DFT results

C$_{12}$H$_{16}$NiO$_{2}$S$_{8}$ (P-1), at 4 GPa
functional: LDA
mean electron effective mass: 1.33 electron masses

wurtzite gallium phosphide, +4.5% shear strain between [1-100] and [0001]
functional: EV93
remark: doubtful
mean electron effective mass: 0.21 electron masses
experiment: GaP (F-43m): electron mass 0.25 m_e (n-type, cyclotron mass, B along [100], pulsed-field cyclotron resonance)

rocksaline MgWN$_{2}$, +2% biaxial strain in the (0001) plane, other dimensions held
functional: MN12-L
mean electron effective mass: 0.45 electron masses

C$_{4}$H$_{10}$N$_{2}$O$_{2}$ (Pnma)
functional: PBEsol+D3
mean electron effective mass: 2.25 electron masses

HAlSeO5 (C2/c)
functional: mBJ
mean electron effective mass: 0.66 electron masses

CS$_{2}$ (carbon disulfide) (Pbcn), at 0.5 GPa
functional: r²SCAN+D3(BJ)
remark: doubtful
mean electron effective mass: 1.24 electron masses

Ba2OHI (P-1), P-1 order with 57% unlike pairs
functional: PBEsol+D3(BJ)
mean electron effective mass: 1.53 electron masses

CsRb2MnO4 (I-4)
functional: r²SCAN
mean electron effective mass: 1.55 electron masses

BAl$_{3}$P$_{3}$As (P3m1)
functional: PBEsol+D3
mean electron effective mass: 0.21 electron masses

Sr4Sb2O (I4mm)
functional: LDA
remark: doubtful
mean electron effective mass: 0.17 electron masses

CSe$_{2}$ (carbon diselenide) (P4$_{2}$/mnm)
functional: r²SCAN+D3(BJ)
remark: doubtful
mean electron effective mass: 1.13 electron masses

InSnO$_{3}$ (P-31m)
functional: vdW-DF3-opt1
mean electron effective mass: 0.20 electron masses

Li$_{4}$MgP$_{2}$ (R-3m)
functional: PBEsol
mean electron effective mass: 0.17 electron masses

β-TeO2 (Pbca)
functional: r²SCAN+D3(BJ)
mean electron effective mass: 0.52 electron masses

Rb$_{2}$TaNbO$_{6}$ (Imm2), +2.25% shear strain between [010] and [100]
functional: PBEsol
mean electron effective mass: 0.48 electron masses

C$_{4}$H$_{10}$N$_{4}$O$_{2}$ (P-1), at 2 GPa
functional: LDA
remark: doubtful: the cell may not be fully relaxed
mean electron effective mass: 2.07 electron masses

Zn2SeO (P-4m2)
functional: PBEsol
mean electron effective mass: 0.07 electron masses

AlBN$_{2}$ (Pmm2), at 6 GPa
functional: LDA
mean electron effective mass: 0.60 electron masses

SnZnS$_{2}$ (P6$_{3}$mc)
functional: vdW-DF-cx
mean electron effective mass: 0.46 electron masses

C$_{5}$H$_{10}$N$_{2}$O$_{7}$P$_{2}$ (P-1), at 6 GPa
functional: r²SCAN+D4
mean electron effective mass: 3.52 electron masses

GeH$_{3}$Cl (chlorogermane) (Cmc2$_{1}$), +1% biaxial strain in the (001) plane
functional: HLE17
mean electron effective mass: 0.79 electron masses

RbKC$_{2}$O$_{2}$ (Cmcm), -3% uniaxial strain along [010]
functional: LDA
mean electron effective mass: 0.63 electron masses

PbSrTi$_{2}$O$_{6}$ (P4/mmm), at 6 GPa
functional: PBEsol
mean electron effective mass: 0.59 electron masses

AgReO$_{4}$ (silver perrhenate) (I4$_{1}$cd)
functional: HSE06
remark: doubtful: it relaxed to a cell whose proportions differ from the given one's by over 8%
mean electron effective mass: 2.38 electron masses